{"formula": "Mn2Fe2Ni2GaAl", "sg": "P-4m2", "xc": "r2SCAN+SOC", "orbital magnetic moment of iron with spins along the b axis [μ_B]": 0.035, "m_orb(Fe) for M ∥ a [μ_B]": 0.035}
{"formula": "VCr2Pt9 intermetallic", "sg": "P4/mmm", "xc": "r2SCAN+SOC", "V orbital moment for magnetization along the c axis [μ_B]": 0.021, "V orbital moment for magnetization along [110] [μ_B]": 0.035, "Cr orbital moment for magnetization along [110] [μ_B]": 0.115}
{"formula": "TiMnIr2 intermetallic", "sg": "P4/mmm", "xc": "r2SCAN+SOC", "orbital magnetic moment of manganese with spins along the b axis [μ_B]": 0.059, "Ir orbital moment for magnetization along the c axis [μ_B]": 0.017}
{"formula": "Cr2CAs", "sg": "P6_3/mmc", "xc": "r2SCAN+SOC", "Cr orbital moment for magnetization along the c axis [μ_B]": -0.019, "As orbital moment for magnetization along the c axis [μ_B]": 0.007, "m_orb(Cr) for M ∥ a [μ_B]": -0.008}
{"formula": "CrRuGa intermetallic", "sg": "I4mm", "xc": "r2SCAN+SOC", "Cr orbital moment for magnetization along the c axis [μ_B]": 0.004, "Ru orbital moment for magnetization along the c axis [μ_B]": 0.009, "Cr orbital moment for magnetization along [110] [μ_B]": 0.005, "Ru orbital moment for magnetization along [110] [μ_B]": 0.006}
{"formula": "magnesium chromium iodide Mg3CrI8", "sg": "C2/m", "xc": "r2SCAN+SOC", "m_orb(Cr) for M ∥ [0.16 0 1] [μ_B]": 0.024}
{"formula": "Ta8Mn intermetallic", "sg": "I4/mmm", "xc": "r2SCAN+SOC", "m_orb(Mn) for M ∥ a [μ_B]": -0.047}
{"formula": "MnNi9Zn2 intermetallic", "sg": "P4/mmm", "xc": "r2SCAN+SOC", "Mn orbital moment for magnetization along the c axis [μ_B]": 0.014, "m_orb(Mn) for M ∥ a [μ_B]": 0.014}
{"formula": "MnCu4Au intermetallic", "sg": "Cmmm", "xc": "r2SCAN+SOC", "m_orb(Mn) for M ∥ a [μ_B]": 0.002, "orbital magnetic moment of manganese with spins along the b axis [μ_B]": -0.006}
{"formula": "Cs3MnF7", "sg": "P4/mbm", "xc": "r2SCAN+SOC", "m_orb(Mn) for M ∥ a [μ_B]": -0.016}
{"formula": "CrNi9Cu2 intermetallic", "sg": "P4/mmm", "xc": "r2SCAN+SOC", "Cr orbital moment for magnetization along the c axis [μ_B]": 0.006, "m_orb(Cr) for M ∥ a [μ_B]": 0.010}
{"formula": "yttrium cobalt nickel phosphide YCoNiP2", "sg": "I-4m2", "xc": "r2SCAN+SOC", "Ni orbital moment for magnetization along the c axis [μ_B]": 0.019}
{"formula": "CrPd6Ga intermetallic", "sg": "P4/mmm", "xc": "r2SCAN+SOC", "Cr orbital moment for magnetization along the c axis [μ_B]": 0.001, "m_orb(Cr) for M ∥ a [μ_B]": 0.011}
{"formula": "titanium manganese germanide TiMnGe", "sg": "P-62m", "xc": "r2SCAN+SOC", "Ti orbital moment for magnetization along the c axis [μ_B]": -0.015, "Mn orbital moment for magnetization along the c axis [μ_B]": 0.010, "m_orb(Ti) for M ∥ a [μ_B]": -0.016, "m_orb(Mn) for M ∥ a [μ_B]": 0.011}
{"formula": "Mn2ZnAl intermetallic", "sg": "P4/mmm", "xc": "r2SCAN+SOC", "Mn orbital moment for magnetization along the c axis [μ_B]": 0.011, "m_orb(Mn) for M ∥ a [μ_B]": 0.009}
{"formula": "MnPt6Sn", "sg": "P4/mmm", "xc": "r2SCAN+SOC", "Mn orbital moment for magnetization along the c axis [μ_B]": 0.028, "Sn orbital moment for magnetization along the c axis [μ_B]": -0.003, "m_orb(Mn) for M ∥ a [μ_B]": 0.029, "m_orb(Sn) for M ∥ a [μ_B]": -0.002}
{"formula": "chromium cobalt boride Cr2CoB2", "sg": "P4/mbm", "xc": "r2SCAN+SOC", "Cr orbital moment for magnetization along the c axis [μ_B]": 0.002, "m_orb(Cr) for M ∥ a [μ_B]": -0.004}
{"formula": "Mn2Pd2PtCu2 intermetallic", "sg": "C2/m", "xc": "r2SCAN+SOC", "orbital magnetic moment of manganese with spins along the b axis [μ_B]": 0.016, "orbital magnetic moment of platinum with spins along the b axis [μ_B]": 0.014, "m_orb(Mn) for M ∥ [1 0 −0.41] [μ_B]": 0.015, "m_orb(Pt) for M ∥ [1 0 −0.41] [μ_B]": 0.005, "m_orb(Cu) for M ∥ [1 0 −0.41] [μ_B]": 0.005}
{"formula": "Rh2CrIn intermetallic", "sg": "Fm-3m", "xc": "r2SCAN+SOC", "Cr orbital moment for magnetization along [1 1 −1] [μ_B]": 0.022, "Cr orbital moment for magnetization along [1 −1 0] [μ_B]": 0.026}
{"formula": "La2Fe2P2N", "sg": "C2/m", "xc": "r2SCAN+SOC", "m_orb(Fe) for M ∥ [1 0.43 0.09] [μ_B]": 0.068, "m_orb(Fe) for M ∥ [0.02 1 0.24] [μ_B]": 0.062}
{"formula": "GdBiO2Br2", "sg": "P4mm", "xc": "r2SCAN+SOC", "Gd orbital moment for magnetization along the c axis [μ_B]": 0.016, "Gd orbital moment for magnetization along [110] [μ_B]": 0.016}
{"formula": "Y3Co2Zn4 intermetallic", "sg": "C2/m", "xc": "r2SCAN+SOC", "m_orb(Co) for M ∥ [0.55 0 1] [μ_B]": 0.086}
{"formula": "ScVFe2 intermetallic", "sg": "P4/mmm", "xc": "r2SCAN+SOC", "Sc orbital moment for magnetization along the c axis [μ_B]": -0.006, "Fe orbital moment for magnetization along the c axis [μ_B]": 0.055, "m_orb(Sc) for M ∥ a [μ_B]": -0.009, "m_orb(Fe) for M ∥ a [μ_B]": 0.055}
{"formula": "zirconium iron silicide Zr6FeSi2", "sg": "P-62m", "xc": "r2SCAN+SOC", "Fe orbital moment for magnetization along the c axis [μ_B]": 0.044}